At the HSE06 (partly with r2SCAN force constants) + T-matrix and Boltzmann transport level, a zirconium dopant on an aluminum site in α-Al₂O₃ (charge +1, no free-carrier scattering, 1e20 defects/cm³, averaged over directions) (remark: the same calculation in r2SCAN missed its lab check on dopants that give free carriers; the defect's scattering is probably a little low) shows a relative decrease in lattice thermal conductivity κL at room temperature of 26 % and a thermal resistivity increment ΔW (300 K) of 9.3 m K/kW.

At the PBEsol (partly with r2SCAN force constants) + T-matrix and Boltzmann transport level, Cu on Al's site in zinc-blende AlAs (F-43m) (charge -2, no free-carrier scattering, 1e20 defects/cm³) (remark: the same calculation in r2SCAN missed its lab check on dopants that give free carriers; the defect's scattering is probably a little low) shows a relative decrease in lattice thermal conductivity κL at room temperature of 48 % and a thermal resistivity increment ΔW (300 K) of 13 m K/kW.

At the HSE06 (partly with r2SCAN force constants) + T-matrix and Boltzmann transport level, a hydrogen interstitial defect in Si (charge -1, no free-carrier scattering, 1e20 defects/cm³) (remark: the same calculation in r2SCAN missed its lab check on dopants that give free carriers; from a small supercell, whose images affect the defect strongly) shows a relative decrease in lattice thermal conductivity κL at room temperature of 25 % and a thermal resistivity increment ΔW (300 K) of 2.0 m K/kW.

At the r2SCAN + T-matrix and Boltzmann transport level, a boron interstitial defect in AlN (charge +3, no free-carrier scattering, 1e20 defects/cm³, averaged over directions) (remark: this method missed its lab check on dopants that give free carriers; the defect's scattering is probably a little low) shows a relative decrease in lattice thermal conductivity κL at room temperature of 61 % and a thermal resistivity increment ΔW (300 K) of 4.5 m K/kW.

At the r2SCAN + T-matrix and Boltzmann transport level, a zirconium dopant on a gallium site in GaAs (charge +1, no free-carrier scattering, 1e20 defects/cm³) (remark: this method missed its lab check on dopants that give free carriers; the defect's scattering is probably a little low) shows a relative decrease in lattice thermal conductivity κL at room temperature of 43 % and a thermal resistivity increment ΔW (300 K) of 18 m K/kW.

According to PBEsol (partly with r2SCAN force constants) + T-matrix and Boltzmann transport, a carbon dopant on an oxygen site in MgO (charge +4, C relaxed off the site, like an interstitial beside a vacancy, no free-carrier scattering, 1e20 defects/cm³) (remark: the same calculation in r2SCAN missed its lab check on dopants that give free carriers; the defect's scattering is probably a little low) has a relative decrease in lattice thermal conductivity κL at room temperature of 41 % and a thermal resistivity increment ΔW (300 K) of 13 m K/kW.

According to r2SCAN + T-matrix and Boltzmann transport, Zr on Ga's site in wurtzite GaN (P63mc) (charge +1, no free-carrier scattering, 1e20 defects/cm³, averaged over directions) (remark: this method missed its lab check on dopants that give free carriers; the defect's scattering is probably a little low) has a relative decrease in lattice thermal conductivity κL at room temperature of 36 % and a thermal resistivity increment ΔW (300 K) of 2.4 m K/kW.

At the r2SCAN + T-matrix and Boltzmann transport level, a lithium interstitial defect in 4H-SiC (4H polytype, charge +1, no free-carrier scattering, 1e20 defects/cm³, averaged over directions) (remark: this method missed its lab check on dopants that give free carriers; the defect's scattering is probably a little low) shows a relative decrease in lattice thermal conductivity κL at room temperature of 18 % and a thermal resistivity increment ΔW (300 K) of 0.50 m K/kW.